DFT results

Task: estimate the SevenNet-l3i5 (machine-learned potential) result for Ag2SrZn (R3m, rhombohedral).
Answer: E_f -0.2 eV atom⁻¹

Task: estimate the PBEsol result for Fe2Ir (C2/m, monoclinic) (remark: doubtful: it relaxed to a cell whose proportions differ from the given one's by over 8%).
Answer: E_f 0.0 eV atom⁻¹

Task: estimate the HSE06 result for CGe2Si4Sn (Cm, monoclinic).
Answer: E_f 0.4 eV atom⁻¹

Task: estimate the PET-MAD-S 1.6 (machine-learned potential) result for KAcCl4 (Fd-3m).
Answer: E_f -2.6 eV atom⁻¹

Q: What does PET-MAD-S 1.6+D3(BJ) (machine-learned potential) give for Fr3LuS6Y2 (C2/m, monoclinic)?
A: The E_f is -2.1 eV atom⁻¹.

Q: What does mBEEF give for In5SrY4 (P4/mmm, tetragonal) (remark: doubtful: it includes the strain energy of another functional's geometry)?
A: The E_f is -0.6 eV atom⁻¹.

Task: estimate the LAK result for AlRe8Ti2Zr (P3m1, trigonal) (remark: doubtful: it includes the strain energy of another functional's geometry).
Answer: E_f -0.3 eV atom⁻¹

Task: estimate the HSE06 result for Ca2InPd4Sn (P-3m1, trigonal) (remark: doubtful: it includes the strain energy of another functional's geometry).
Answer: E_f -0.8 eV atom⁻¹

Q: What does r2SCAN give for In4Lu3O2Sc4Y (Amm2, orthorhombic)?
A: The E_f is -1.3 eV atom⁻¹.

Q: What does PBEsol give for Nb2IrSi2 (P4/mbm)?
A: The E_f is -0.7 eV atom⁻¹.

Q: What does HSE06 give for Ag8CuIn5 (P3m1)?
A: The E_f is 0.1 eV atom⁻¹.

Q: What does r2SCAN give for As3BaMn3 (P63/m, hexagonal) (remark: doubtful: it relaxed to a cell whose proportions differ from the given one's by over 8%)?
A: The E_f is -0.7 eV atom⁻¹.

Q: What does r²SCAN+SOC give for Ir3Mg2Sb (P-3m1, trigonal) (remark: doubtful: it includes the strain energy of another functional's geometry)?
A: The E_f is -0.3 eV atom⁻¹.

In the lab, I3Sc (R-3) shows a formation enthalpy of -552 kJ/mol (FeCl3 type, 298 K).
Q: What does r²SCAN+D3(BJ) give for I3Sc (R-3, rhombohedral)?
A: The E_f is -1.7 eV atom⁻¹.

Task: estimate the optPBE-vdW result for Ni2Si3W (Pmc21, orthorhombic).
Answer: E_f -0.3 eV atom⁻¹

Q: What does rVV10 give for HfSeTe3Zr (Cm, monoclinic)?
A: The E_f is -0.9 eV atom⁻¹.

Q: What does r²SCAN+D3(BJ) give for Ag2GeHgS3Te (Cm, monoclinic)?
A: The E_f is -0.3 eV atom⁻¹.

Task: estimate the LDA result for FeMoTa2 (Fm-3m, cubic) (remark: doubtful: it includes the strain energy of another functional's geometry).
Answer: E_f -0.2 eV atom⁻¹

Q: What does LDA give for Al4NiSi2Y2 (I4/mmm, tetragonal) (remark: doubtful: it includes the strain energy of another functional's geometry)?
A: The E_f is -0.7 eV atom⁻¹.

Q: What does HSE06 give for Nb8Mn5Fe3 (Pm-3m) (remark: doubtful: it includes the strain energy of another functional's geometry)?
A: The E_f is 0.4 eV atom⁻¹.

Task: estimate the PET-OMAD-S (machine-learned potential) result for HfSi2 (P6222, hexagonal).
Answer: E_f -0.6 eV atom⁻¹

Q: What does LAK give for CdP2Pb (I-42d, tetragonal)?
A: The E_f is 0.0 eV atom⁻¹.

Q: What does r2SCAN give for BaFS (C2/m, monoclinic)?
A: The E_f is -3.0 eV atom⁻¹.

Q: What does r2SCAN give for AlGa2P3 (C222, orthorhombic)?
A: The E_f is -0.6 eV atom⁻¹.

In the lab, Ba2O4Ti (P21/c) shows a formation enthalpy of -2233.4 kJ/mol (monoclinic, 298 K).
Task: estimate the r2SCAN result for Ba2O4Ti (P21/c, monoclinic).
Answer: E_f -3.3 eV atom⁻¹

Task: estimate the LDA result for BiI6InRb2 (R3, rhombohedral).
Answer: E_f -1.2 eV atom⁻¹

Q: What does AM05 give for Co2NiSi3 (P-3m1) (remark: doubtful: it includes the strain energy of another functional's geometry)?
A: The E_f is -0.6 eV atom⁻¹.

Task: estimate the r2SCAN result for PdTiZr (P4/nmm, tetragonal).
Answer: E_f -0.5 eV atom⁻¹

Q: What does MACE-MPA-0 (machine-learned potential) give for IrCo4Ni3 (P3m1)?
A: The E_f is 0.1 eV atom⁻¹.

Q: What does PET-OMAD-S (machine-learned potential) give for MgS3Y2 (P-3m1, trigonal)?
A: The E_f is -1.9 eV atom⁻¹.

Task: estimate the r2SCAN result for CaGa2Al2 (P4/nmm).
Answer: E_f -0.4 eV atom⁻¹

Task: estimate the LDA result for SrIrRhO6 (P312) (remark: doubtful: it includes the strain energy of another functional's geometry).
Answer: E_f -1.7 eV atom⁻¹